First-principles data

Pr2PdSnO7 (Imma) by r²SCAN (remark: 4f moments left out) -> net spin moment 0.00 μB/atom
Pb4O7 (P-1) by HSE06 -> net spin moment 0.00 μB/atom
Ca4TeS3 (C2/m) by r2SCAN+rVV10 -> E$_{form}$ -2.30 eV atom⁻¹
AgCu2TaSe4 (Pma2) by DD-r2SCANH with spin-orbit coupling -> theoretical band gap 2.68 eV
tetragonal Bi1 O12 Ta3 Zn2 (#113) by HSE06 -> theoretical band gap 2.83 eV
trigonal B8 Hf1 Sb1 Sc3 Sn1 Ta1 (#156) by r²SCAN -> theoretical band gap 0.00 eV
monoclinic As3 Nd3 Se2 (#12) by r2SCAN+rVV10 (remark: 4f levels left out) -> theoretical band gap 0.00 eV
triclinic Al1 O14 P4 V1 ($\bar{1}$11) surface (#2) by r2SCAN+rVV10 (remark: about 0.3 eV less on a face of like energy) -> semi-local DFT ionization potential (IP) 10.13 eV, electron affinity (semilocal DFT) 8.68 eV
orthorhombic Al1 Ca1 Co1 O5 Sr1 (#19) by HSE06 -> theoretical band gap 2.65 eV
monoclinic Ir1 Si1 Te1 (#14) by r2SCANh -> net spin moment 0.00 μB/atom
monoclinic Hf4 O10 Te1 (#4) by r²SCAN -> net spin moment 0.00 μB/atom
tetragonal Cr1 Fe1 Pt2 (#139), neutral Fe vacancy, Fe-rich by r²SCAN -> energy of formation 1.40 eV
monoclinic La3 Li1 Sn1 Te3 (#11) by r2SCAN+rVV10 -> volume per atom 33.3 A^3/atom
rhombohedral I1 Na2 O6 Sc1 (#148) by r²SCAN -> volume per atom 11.7 A^3/atom
hexagonal Si1 Ta1 W1 (#189) by r²SCAN -> ρ$_{calc}$ 14.25 g/cc, E$_{hull}$ (compound itself excluded from the hull) -29 meV/atom, atomisation energy per atom 7.31 eV atom⁻¹, electronic DOS g(E$_F$) 0.28 per eV per atom
trigonal Bi3 Li7 Pt2 (0001) surface (#164) by r²SCAN (remark: on the first side of (0001), next to Pt) -> r2SCAN final-state (FS) energy of H$_2$ split into neighbouring adsorbates -0.27 eV